Computed values

* amorphous SiO2 with 4.1×10¹⁴ OH/cm², reaction O-H* + Ru(acac)3 → O-Ru(acac)2* + Hacac (Ru(acac)3 = tris(acetylacetonato)ruthenium) at a full inhibitor layer of (dimethylamino)trimethylsilane (bound by SiMe3(NMe2) + H* → SiC3H9* + C2H7N; 2.8 per nm²), less one molecule per cell,, 1.45 nm² periodic slab, gas held at 10 Pa: transition-state theory on rev-vdW-DF2//r2SCAN+rVV10 (remark: not checked against measurements; crowded by its periodic images; from a constrained structure, not a true saddle; one patch of a glass that a learned potential made; the slab has a lower form; the top may be a constrained point on the way into the layer; with estimated vibrations) k_B T² d ln k/dT for the reaction from the adsorbed state at 250 °C 2.05 eV, log10[k(250 °C)/s⁻¹] for the adsorbed precursor state reacting -9.3
* the gas-phase ligand exchange Ir(acac)(CO)2 + Al(CH3)3 → Ir(CH3)(CO)2 + Al(acac)(CH3)2, acac: acetylacetonate: transition-state theory with Eckart tunneling on ωB97M-V//ωB97X-D3(BJ) (remark: not checked against measurements; overstated, as the saddle lies below the reactants) log₁₀[k_∞(100 °C)/(cm³ molec⁻¹ s⁻¹)] -14.2, log₁₀[k_∞(200 °C)/(cm³ molec⁻¹ s⁻¹)] -14.4, log₁₀[k_∞(300 °C)/(cm³ molec⁻¹ s⁻¹)] -14.5, log₁₀[k_∞(400 °C)/(cm³ molec⁻¹ s⁻¹)] -14.5
* unsupported (001) nanosheet comprising 6 cationic layers of t-HfO2 (P42/nmc), Miller indices referred to a 3.6 × 3.6 × 5.2 Å cell, 1 HF adsorbed per 25 Å² surface cell on each side: HSE06 on r2SCAN+rVV10 geometries (remark: not checked against measurements; the film left that phase as it relaxed, and what it became depends on the search) slab energy in excess of the bulk crystal and free HF at 0 K, divided by the total area of both surfaces -0.316 J/m^2, energy with respect to the bulk monoclinic (P21/c) phase and isolated HF at 0 K 71.3 meV per cation, [E(slab + n HF) − E(bare slab) − n E(HF)]/n -2.609 eV
* Ge(100)-p(2×2) + 4.7 H/nm², adsorbed on the bare buckled-dimer surface, removal of one surface atom as GeH4(g), 1.28 nm² surface cell: r2SCAN+rVV10 (remark: not checked against measurements; an upper bound) energy of removal at the most favourable site found, using surface ligands where any are needed 4.40 eV
* gas-phase dissociation CF3CHFCHF2⁻ (much stretched) → CF3CHFCHF⁻ (rearranged) + F, parent molecule: 1,1,1,2,3,3-hexafluoropropane: ωB97M-V//ωB97X-D3(BJ) (remark: not checked against measurements) E_diss at 0 K 2.36 eV
* amorphous In-Ga-Zn oxide (In:Ga:Zn = 1:3:2), In atom (with a share of the trapped electrons; neighbours O at 2.10, 2.13, 2.21 and 2.39 Å; nearest metal In at 2.90 Å; 1.77 Å from the defect) at an O vacancy holding one H (charge -1; as H on metal; the missing O was bonded to 2 In and 1 Ga; nearest metals In at 1.4 Å, In at 1.8 Å, Ga at 2.3 Å, Zn at 3.4 Å and Zn at 3.4 Å): LAK ΔSCF on r2SCAN geometries (remark: not checked against measurements; a learned potential made the glass; metals trap two of the electrons, and in HSE06 such forms are almost never as stable as charge +1; without the cell's charged background, about 0.2 eV higher per unit of positive charge) In 3d binding energy relative to the average for indium in the defect-free film -0.32 eV
* InGaZnO4 quenched into the amorphous state at 270 K ps⁻¹, O atom (neighbours Zn at 1.98 Å (which has 4 O), Zn at 1.99 Å (5 O), In at 2.04 Å (4 O), Zn at 2.18 Å (4 O); 3.21 Å from the defect) at an O vacancy (charge +2; the missing O was bonded to 2 In and 1 Ga; nearest metals Ga at 1.9 Å, In at 2.4 Å, In at 2.6 Å, Ga at 3.5 Å and Ga at 3.5 Å): r2SCAN ΔSCF (remark: not checked against measurements; a learned potential made the glass; without the cell's charged background, about 0.2 eV higher per unit of positive charge) O 1s binding energy relative to the average for oxygen in the defect-free film 0.11 eV
* cobalt at a Σ5 coincidence-site-lattice symmetric tilt boundary in fcc Rh, (310) plane and [001] tilt axis, solute coverage 1.09 atoms/nm²: RPBE (remark: the same calculation in r2SCAN missed its lab check) E_seg at the most stable site (reference: most stable site in bulk Rh, negative = bound) -0.13 eV